Simulation summary

Within r2SCAN+rVV10, AlCl₃ on aminated m-HfO₂(001) (3.8 bridging NH₂ and 3.8 bridging OH per nm²) (molecular adsorbate, areal density 0.95 nm⁻²) (remark: the surface is metastable, as it has a lower form) is found to have a shortest bond length between an Cl atom of the adsorbate and an Hf atom of the surface of 2.99 Å, a shortest bond length between an Al atom of the adsorbate and an O atom of the surface of 1.79 Å, a shortest H-bond distance r(H···Cl), surface N-H donor of 2.25 Å and a largest change in d(Al–Cl) from the free to the adsorbed molecule of 0.128 Å.